Relaxed structures from a DFT study of an adatom of Sb on free-standing monolayer 1T-ZrS2

They can include metastable forms and reference structures, such as a clean host or a free molecule. Learned potentials proposed many of the starting structures, and made any amorphous part.

A slab (S72SbZr36, charge +2, net moment 1 μB), relaxed in rev-vdW-DF2:
109
Lattice="21.9866 0 0 -10.9933 19.041 0 0 0 19" pbc="T T F"
S 1.903 1.107 7.185
S 20.118 1.079 7.164
S 10.986 16.84 7.185
S 5.536 1.102 7.344
S 16.391 1.129 7.283
S 0.023 4.195 7.315
S 3.746 4.267 7.35
S 18.211 4.281 7.283
S -1.845 7.398 7.328
S -3.682 10.566 7.343
S 0.009 10.571 7.33
S -5.505 13.733 7.322
S -1.828 13.749 7.325
S 1.843 13.748 7.33
S 9.171 13.664 7.35
S 12.807 13.696 7.344
S -7.316 16.918 7.273
S -3.652 16.942 7.322
S 0.002 16.946 7.343
S 3.664 16.939 7.328
S 7.372 16.923 7.315
S 9.167 1.096 7.392
S 12.803 1.094 7.387
S 7.346 4.254 7.449
S 14.609 4.259 7.411
S 1.865 7.391 7.361
S 5.524 7.396 7.436
S 16.447 7.406 7.387
S 3.693 10.562 7.374
S 7.35 10.56 7.436
S 10.982 10.552 7.449
S 14.627 10.553 7.392
S 5.525 13.73 7.361
S 10.979 4.258 7.456
S 9.163 7.404 7.485
S 12.795 7.404 7.457
Zr -10.943 19.012 8.368
Zr 18.201 0.074 8.576
Zr 20.029 3.242 8.576
Zr 1.963 3.235 8.678
Zr 9.173 15.724 8.678
Zr -9.131 15.831 8.709
Zr -5.478 15.857 8.739
Zr -7.282 19.032 8.709
Zr 16.415 3.217 8.847
Zr -3.685 6.398 8.807
Zr -0.005 6.357 8.762
Zr -5.502 9.534 8.824
Zr -1.828 9.53 8.771
Zr 1.826 9.527 8.79
Zr -7.311 12.685 8.798
Zr -3.655 12.692 8.776
Zr 0 12.694 8.781
Zr 3.655 12.696 8.79
Zr -1.826 15.86 8.776
Zr 1.826 15.859 8.771
Zr 5.485 15.866 8.762
Zr -3.648 19.03 8.798
Zr -0.014 19.039 8.824
Zr 3.61 19.033 8.807
Zr 5.553 3.171 8.885
Zr 9.171 3.178 8.903
Zr 12.797 3.184 8.889
Zr 3.682 6.389 8.88
Zr 7.338 6.352 8.937
Zr 14.635 6.367 8.889
Zr 5.499 9.519 8.866
Zr 9.161 9.511 8.937
Zr 12.827 9.51 8.903
Zr 11.023 12.646 8.885
Zr 7.301 12.658 8.88
Zr 10.985 6.352 8.95
S -0.056 2.06 10.115
S 18.363 2.092 10.138
S -9.252 18.035 10.069
S 9.181 18.06 10.115
S 3.613 2.083 10.212
S -1.84 5.223 10.17
S 1.808 5.233 10.222
S -0.009 8.438 10.229
S -1.829 11.633 10.23
S 1.827 11.639 10.241
S -7.343 14.847 10.206
S -3.675 14.816 10.218
S 0.004 14.808 10.23
S 3.681 14.829 10.229
S 7.365 14.859 10.222
S 10.995 14.87 10.212
S -5.536 17.977 10.206
S 5.55 18.023 10.17
S 7.318 2.074 10.319
S 10.992 2.085 10.329
S 14.669 2.096 10.293
S 5.471 5.273 10.339
S 16.513 5.289 10.293
S -3.645 8.466 10.259
S 3.635 8.475 10.303
S 14.683 8.479 10.329
S -5.484 11.656 10.257
S 5.471 11.656 10.303
S 9.162 11.667 10.339
S 12.856 11.667 10.319
S -1.844 17.962 10.257
S 1.838 17.965 10.259
S 9.154 5.273 10.383
S 12.839 5.281 10.361
S 7.304 8.477 10.366
S 11.004 8.476 10.383
Sb 21.369 0.356 11.836

A slab (S72SbZr36, charge +1), relaxed in rev-vdW-DF2:
109
Lattice="21.9866 0 0 -10.9933 19.041 0 0 0 19" pbc="T T F"
S 5.512 1.102 7.244
S 9.162 1.089 7.218
S 12.813 1.078 7.208
S 16.428 1.108 7.169
S 14.621 4.252 7.22
S 18.248 4.26 7.169
S -1.811 7.382 7.223
S 16.466 7.405 7.208
S -3.658 10.559 7.184
S 0.026 10.558 7.212
S 14.631 10.561 7.217
S -5.495 13.734 7.169
S -1.809 13.738 7.174
S 1.862 13.74 7.212
S 12.795 13.715 7.242
S -7.32 16.921 7.16
S -3.649 16.933 7.169
S 0.02 16.93 7.184
S 3.695 16.918 7.223
S 1.775 1.035 7.342
S 20.257 0.998 7.311
S 0.038 4.184 7.3
S 3.68 4.214 7.318
S 7.302 4.246 7.31
S 10.964 4.26 7.257
S 1.849 7.371 7.29
S 5.489 7.39 7.32
S 9.139 7.418 7.316
S 12.786 7.416 7.257
S 3.686 10.566 7.27
S 7.338 10.592 7.32
S 10.967 10.594 7.31
S 9.184 13.747 7.317
S 5.535 13.754 7.29
S 7.389 16.916 7.299
S 10.985 16.986 7.341
Zr 18.234 0.089 8.521
Zr 20.033 3.206 8.521
Zr -5.502 9.533 8.643
Zr -1.827 9.523 8.644
Zr -7.307 12.694 8.643
Zr -3.651 12.689 8.616
Zr -9.125 15.842 8.631
Zr -5.477 15.856 8.613
Zr -1.822 15.858 8.616
Zr 1.832 15.862 8.644
Zr -7.289 19.022 8.633
Zr -3.654 19.021 8.644
Zr -0.013 19.039 8.643
Zr 1.925 3.176 8.721
Zr 9.161 3.174 8.715
Zr 12.792 3.183 8.678
Zr 16.412 3.218 8.698
Zr -0.015 6.337 8.735
Zr -3.679 6.389 8.664
Zr 10.981 6.354 8.749
Zr 14.633 6.371 8.678
Zr 1.829 9.517 8.697
Zr 5.499 9.519 8.745
Zr 12.825 9.52 8.715
Zr 0.007 12.69 8.652
Zr 3.665 12.699 8.697
Zr 9.205 15.785 8.72
Zr 5.497 15.886 8.734
Zr 3.62 19.032 8.664
Zr 5.532 3.163 8.805
Zr 7.329 6.348 8.782
Zr 3.662 6.368 8.794
Zr 9.16 9.519 8.782
Zr 7.309 12.686 8.794
Zr 11.02 12.668 8.804
Zr -10.894 18.983 8.954
S 10.996 2.094 10.137
S 14.637 2.116 10.125
S 18.292 2.132 10.071
S -1.888 5.264 10.099
S 16.479 5.307 10.125
S -3.665 8.474 10.107
S -0.02 8.467 10.142
S 14.678 8.471 10.137
S -5.472 11.641 10.091
S -1.833 11.636 10.09
S 1.821 11.643 10.134
S -7.285 14.8 10.093
S -3.65 14.801 10.066
S 0 14.81 10.09
S 3.651 14.825 10.142
S -5.466 17.949 10.093
S -1.824 17.959 10.092
S 1.822 17.977 10.107
S 5.49 18.043 10.099
S 3.665 2.069 10.197
S 7.354 2.065 10.174
S 1.815 5.268 10.199
S 5.494 5.282 10.233
S 9.169 5.271 10.201
S 12.834 5.284 10.153
S 3.645 8.48 10.202
S 7.316 8.47 10.223
S 11.013 8.465 10.201
S 5.472 11.644 10.202
S 9.166 11.642 10.232
S 12.882 11.64 10.174
S 7.339 14.835 10.199
S 11.034 14.833 10.196
S -8.973 17.873 10.177
S -0.154 2.242 10.265
S 8.974 18.053 10.264
Sb 21.354 0.365 11.84

A slab (S72SbZr36, net moment 1 μB), relaxed in rev-vdW-DF2:
109
Lattice="21.9866 0 0 -10.9933 19.041 0 0 0 19" pbc="T T F"
S 5.513 1.105 7.12
S 9.157 1.069 7.11
S 12.832 1.064 7.101
S 16.51 1.055 7.137
S -0.004 4.218 7.12
S 3.675 4.223 7.146
S 7.317 4.229 7.144
S 10.993 4.237 7.122
S 14.673 4.222 7.123
S 18.334 4.215 7.137
S -1.83 7.393 7.099
S 1.828 7.396 7.099
S 5.505 7.4 7.115
S 9.164 7.403 7.127
S 12.82 7.402 7.122
S 16.488 7.396 7.102
S -3.671 10.574 7.081
S -0.002 10.575 7.076
S 3.668 10.576 7.087
S 7.337 10.573 7.115
S 10.989 10.589 7.144
S 14.646 10.576 7.111
S 9.173 13.747 7.147
S 12.793 13.714 7.12
S -5.516 13.764 7.107
S -1.839 13.755 7.071
S 1.834 13.755 7.076
S 5.502 13.76 7.099
S -3.685 16.935 7.106
S 0 16.933 7.081
S 3.676 16.929 7.098
S 7.338 16.935 7.12
S -7.368 16.947 7.166
S 1.728 1.008 7.281
S 20.251 1.002 7.281
S 10.984 17.04 7.282
Zr 11.01 0.003 8.542
Zr 3.732 0.076 8.508
Zr -1.833 9.516 8.535
Zr 1.827 9.522 8.535
Zr 16.495 9.504 8.542
Zr -3.662 12.691 8.522
Zr 0.001 12.693 8.522
Zr 3.66 12.697 8.535
Zr 12.793 15.771 8.509
Zr -1.829 15.866 8.522
Zr 1.835 15.87 8.535
Zr 18.34 0.006 8.602
Zr 1.83 3.181 8.583
Zr 5.508 3.209 8.649
Zr 9.17 3.176 8.575
Zr 12.834 3.17 8.563
Zr 16.499 3.168 8.602
Zr 20.159 3.154 8.602
Zr -3.651 6.335 8.56
Zr -0.006 6.336 8.572
Zr 11.001 6.342 8.588
Zr 14.665 6.341 8.563
Zr 3.649 6.357 8.555
Zr 7.334 6.356 8.577
Zr 5.49 9.524 8.552
Zr 9.155 9.512 8.578
Zr 12.828 9.511 8.575
Zr -7.308 12.672 8.582
Zr 7.312 12.702 8.555
Zr 10.968 12.666 8.648
Zr -5.497 15.868 8.593
Zr 5.503 15.877 8.571
Zr 9.153 15.865 8.584
Zr -3.635 19.033 8.581
Zr 3.681 19.035 8.56
Zr 21.978 0.004 8.991
S 7.35 2.111 10.042
S 11.001 2.105 10.015
S 14.65 2.107 10.025
S -1.836 5.322 10.038
S 1.837 5.322 10.031
S 5.49 5.319 10.048
S 9.162 5.29 10.033
S 12.834 5.284 10.024
S 16.494 5.3 10.025
S -3.659 8.474 9.999
S -0.002 8.479 9.996
S 3.654 8.477 10.003
S 7.317 8.469 10.027
S 10.993 8.461 10.033
S 14.67 8.46 10.015
S -5.476 11.63 10.003
S -1.833 11.642 9.978
S 1.823 11.641 9.984
S 5.478 11.638 10.003
S 9.132 11.627 10.048
S 12.84 11.62 10.042
S -7.328 14.782 10.017
S -3.651 14.802 9.996
S -0.006 14.807 9.978
S 3.649 14.803 9.996
S 7.303 14.789 10.031
S -5.473 17.996 10.016
S -1.817 17.968 10.003
S 1.825 17.973 9.999
S 5.466 17.969 10.038
S 3.674 2.103 10.064
S 18.308 2.124 10.072
S 11.009 14.808 10.064
S 0.015 2.308 10.162
S -8.939 17.855 10.159
S 9.002 17.874 10.162
Sb -10.392 18.698 11.929

A slab (S72SbZr36, charge -1), relaxed in rev-vdW-DF2:
109
Lattice="21.9866 0 0 -10.9933 19.041 0 0 0 19" pbc="T T F"
S 12.817 1.052 7.212
S 10.952 4.266 7.237
S 14.664 4.251 7.219
S 9.131 1.072 7.253
S 16.493 1.057 7.264
S 7.266 4.263 7.348
S 12.801 7.443 7.273
S 16.528 7.408 7.277
S -3.635 10.559 7.302
S 14.648 10.605 7.312
S -1.805 13.73 7.291
S -5.511 13.758 7.327
S -3.685 16.922 7.29
S 0.014 16.899 7.255
S 3.713 16.875 7.339
S 5.454 1.078 7.376
S 18.407 4.207 7.363
S -1.781 7.375 7.387
S 5.458 7.429 7.44
S 9.112 7.465 7.365
S 0.034 10.551 7.372
S 10.951 10.64 7.423
S 1.874 13.718 7.366
S -7.393 16.914 7.436
S 0.016 4.189 7.534
S 3.586 4.211 7.49
S 1.823 7.385 7.46
S 3.673 10.582 7.452
S 7.314 10.649 7.497
S 5.534 13.747 7.503
S 12.785 13.818 7.469
S 20.305 0.992 7.624
S 7.428 16.834 7.575
S 1.662 0.995 7.688
S 9.138 13.895 7.675
S 10.911 16.981 7.851
Zr 12.82 3.182 8.636
Zr 10.977 0.009 8.666
Zr 14.639 0.005 8.713
Zr 18.28 0.016 8.747
Zr 9.156 3.176 8.71
Zr 16.482 3.185 8.717
Zr 10.992 6.36 8.723
Zr 14.646 6.361 8.68
Zr 16.487 9.513 8.738
Zr -3.661 12.691 8.726
Zr -1.822 15.874 8.716
Zr 7.307 0 8.753
Zr 18.32 6.337 8.789
Zr 7.325 6.355 8.834
Zr -1.83 9.513 8.803
Zr 12.815 9.553 8.779
Zr -7.32 12.683 8.818
Zr 0.003 12.691 8.791
Zr -5.466 15.876 8.81
Zr 1.833 15.873 8.762
Zr 3.627 0.019 8.861
Zr 5.492 3.178 8.856
Zr -0.013 6.323 8.934
Zr 3.65 6.341 8.911
Zr 1.831 9.517 8.889
Zr 5.492 9.534 8.913
Zr 9.16 9.537 8.889
Zr 3.67 12.712 8.908
Zr 10.967 12.737 8.942
Zr 5.499 15.904 8.924
Zr 1.813 3.141 9.037
Zr 20.129 3.13 8.959
Zr 7.331 12.723 9.024
Zr -9.094 15.858 8.997
Zr 9.167 15.904 9.381
Zr 10.968 18.933 9.484
S 11.006 2.122 10.125
S 14.607 2.142 10.135
S 12.828 5.275 10.134
S 7.377 2.108 10.223
S 9.194 5.27 10.205
S 16.441 5.302 10.176
S 11.026 8.428 10.247
S 14.676 8.436 10.181
S -3.688 8.469 10.226
S -5.455 11.615 10.212
S -1.846 11.647 10.226
S -3.617 14.793 10.202
S -0.018 14.829 10.207
S -1.799 17.984 10.16
S 1.795 18.014 10.161
S 18.181 2.188 10.281
S -1.896 5.328 10.343
S 5.524 5.285 10.319
S 7.338 8.441 10.33
S -0.032 8.492 10.324
S 12.912 11.57 10.293
S 1.789 11.652 10.312
S -7.203 14.753 10.33
S 3.589 14.842 10.317
S -5.397 17.961 10.26
S 5.367 18.057 10.27
S 3.73 2.105 10.379
S 1.833 5.327 10.414
S 3.652 8.468 10.359
S 5.45 11.624 10.404
S 9.18 11.599 10.414
S -0.036 2.211 10.581
S 11.274 14.577 10.611
S 7.188 14.796 10.554
S -8.803 17.909 10.563
S 8.688 18.321 10.634
Sb 10.389 16.949 11.788
